Computed values

| crystal | system | functional | remark | result |
|---|---|---|---|---|
| gas-phase reaction As(OSiMe3)3 → As(OSiMe3)2 + OSiMe3 | - | PBE0-D3(BJ) | not checked against measurements | bond dissociation enthalpy at 298 K 385.9 kJ/mol; reaction entropy at 298 K and 1 bar 212 J/(mol K) |
| gas-phase reaction MnCp(CO)2(OH2) → MnCp(CO)(OH2) + CO | - | r2SCAN-D4//PBE0-D3(BJ) | this method missed its lab check; a ground state's spin is unsure | bond dissociation enthalpy at 298 K 216.4 kJ/mol |
| gas-phase reaction Ta(NEt)(OMe)3 → Ta(NEt)(OMe)2 + OMe | - | ωB97M(2)//PBE0-D3(BJ) | not checked against measurements | bond dissociation enthalpy at 298 K 471.3 kJ/mol |
| gas-phase reaction LaCp3(AsH3) → LaCp3 + AsH3 | - | ωB97M(2)//PBE0-D3(BJ) | not checked against measurements | bond dissociation enthalpy at 298 K 44.8 kJ/mol |
| gas-phase reaction MnCp(C2Me2)(CO)2 → MnCp(C2Me2)(CO) + CO | C2Me2: 2-butyne | ωB97M(2)//PBE0-D3(BJ) | this method missed its lab check; far from the other functionals; a ground state's spin is unsure | bond dissociation enthalpy at 298 K 237.4 kJ/mol |
| gas-phase reaction InMe2Br → InMe2 + Br | - | ωB97M-V//PBE0-D3(BJ) | not checked against measurements | bond dissociation enthalpy at 298 K 363.8 kJ/mol; Gibbs energy of reaction at 298 K and 1 bar 324 kJ/mol; Gibbs energy of reaction at 500 K and 1 bar 295 kJ/mol; Gibbs energy of reaction at 700 K and 1 bar 267 kJ/mol |
| gas-phase reaction ZnH(SiH3) → Zn(SiH3) + H | - | r2SCAN-D4//PBE0-D3(BJ) | - | bond dissociation enthalpy at 298 K 312.0 kJ/mol |
| the gas-phase reaction Rh(allyl)(C2H4)2 → Rh(C2H4)2 + allyl | - | ωB97M(2)//PBE0-D3(BJ) | not checked against measurements; far from the other functionals | bond dissociation enthalpy at 298 K 297.9 kJ/mol |
| gas-phase reaction Te(SH)2 → Te(SH) + SH | - | ωB97M-V//PBE0-D3(BJ) | not checked against measurements | bond dissociation enthalpy at 298 K 214.7 kJ/mol; Gibbs energy of reaction at 298 K and 1 bar 171 kJ/mol; Gibbs energy of reaction at 500 K and 1 bar 141 kJ/mol; Gibbs energy of reaction at 700 K and 1 bar 112 kJ/mol |
| gas-phase reaction SeMe(NCO) → SeMe + NCO | - | r2SCAN-D4//PBE0-D3(BJ) | not checked against measurements | bond dissociation enthalpy at 298 K 246.6 kJ/mol |
| gas-phase reaction GaH2(NMe2) → GaH(NMe2) + H | - | r2SCAN-D4//PBE0-D3(BJ) | not checked against measurements | bond dissociation enthalpy at 298 K 333.1 kJ/mol |
| gas-phase reaction AlCl3(AsH3) → AlCl3 + AsH3 | - | ωB97M-V//PBE0-D3(BJ) | this method missed its lab check | bond dissociation enthalpy at 298 K 58.7 kJ/mol; Gibbs energy of reaction at 298 K and 1 bar 18 kJ/mol; Gibbs energy of reaction at 500 K and 1 bar -12 kJ/mol; Gibbs energy of reaction at 700 K and 1 bar -41 kJ/mol |
| gas-phase reaction Zn(C5Me5)2 → Zn(C5Me5) + C5Me5 | - | r2SCAN-D4//PBE0-D3(BJ) | not checked against measurements | bond dissociation enthalpy at 298 K 211.2 kJ/mol |
| gas-phase reaction Pb(OEt)4 → Pb(OEt)3 + OEt | - | r2SCAN-D4//PBE0-D3(BJ) | not checked against measurements | bond dissociation enthalpy at 298 K 148.0 kJ/mol |
| gas-phase reaction AsMe2(NiPr2) → AsMe2 + NiPr2 | - | r2SCAN-D4//PBE0-D3(BJ) | not checked against measurements | bond dissociation enthalpy at 298 K 201.8 kJ/mol |
| gas-phase reaction BH2(NEt2) → BH2 + NEt2 | - | ωB97M-V//PBE0-D3(BJ) | not checked against measurements | bond dissociation enthalpy at 298 K 552.1 kJ/mol; Gibbs energy of reaction at 298 K and 1 bar 499 kJ/mol; Gibbs energy of reaction at 500 K and 1 bar 463 kJ/mol; Gibbs energy of reaction at 700 K and 1 bar 427 kJ/mol |